With vdW-DF3-opt1, we obtain for the (1 0 0) surface plane of HfVGe (space group P4/nmm) (slab thickness = 3.7 Å) a work function of 4.1 eV.
With DFT-PBEsol, we obtain for a (001) film of Fe2Pd8Au (about 12 Å thick (on the ordered crystal's own axes), with Pt for the outermost Pd) a work function of 5.0 eV.
With DFT (r2SCAN), we obtain for the (110) surface of HfTiMoNi (space group F-43m) (8.8 Å film) a work function of 4.4 eV.
Calculations on the (11-20) surface of LaPdCuGa (space group R3m) (8.7 Å film) with hybrid DFT (HSE06) yield a work function of 3.7 eV.
With r2SCAN+SOC, we obtain for the (1 0 1) surface plane of Ba3Mg2Zn (space group P4/mmm) (slab thickness = 11.7 Å) a work function of 2.6 eV.
Calculations on a (001) film of Ni3P (≈10 Å thick, Ni → Cu substitution at the outermost Ni sites) with DFT-PBEsol yield a work function of 3.9 eV.
With HSE12, we obtain for the (1 0 0) surface plane of Ca3Al2Si2 (space group Immm) (slab thickness = 10.2 Å) a work function of 4.0 eV.
Calculations on the (1 0 0) surface plane of Hf3NbCN2 (space group Imm2) (slab thickness = 11.1 Å) with v2-sregTM yield a work function of 3.2 eV.
With hybrid DFT (HSE06), we obtain for the (1 1 0) surface plane of Sr2Sn2Bi (space group Cmmm) (slab thickness = 4.4 Å) a work function of 3.4 eV.
With DFT (r2SCAN), we obtain for the (001) surface of NpS (space group Fm-3m) (13.5 Å film) a work function of 2.5 eV.
With DFT (r2SCAN), we obtain for the (100) surface of Ca2IrPdZn (space group Imm2) (8.3 Å film) a work function of 3.2 eV.
Calculations on the (1 1 0) surface plane of Co5Si (space group P4/mmm) (slab thickness = 7.3 Å) with hybrid DFT (HSE06) (remark: doubtful: the cells may be in different spin or electronic states, so their differences needn't come from the stated change) yield a work function of 4.1 eV.